r²SCAN run on Tm-Au compound TmAu2 (I4/mmm, no. 139), (001) surface plane, 9.0 Å film finished: density of states N(E) averaged over approximately EF ± 0.2 eV = 1.292 states/eV per atom, spin polarization near EF = -66.53 %, maximum spin magnetic moment on a single atom = 1.479 μB
HSE run on tantalum niobium carbide Ta3Nb2C5 (Immm, no. 71) finished: density of states N(E) averaged over approximately EF ± 0.2 eV = 0.278 states/eV per atom
LDA run on Hf-Mn-Ir-Rh compound HfMnIrRh (F-43m, no. 216), (110) surface plane, 8.9 Å film finished: density of states N(E) averaged over approximately EF ± 0.2 eV = 0.624 states/eV per atom, spin polarization near EF = 9.56 %, maximum spin magnetic moment on a single atom = 3.816 μB
GGA-PBEsol run on Mg-Au-Bi compound Mg6AuBi2 (P-62m, no. 189) finished: density of states N(E) averaged over approximately EF ± 0.2 eV = 0.197 states/eV per atom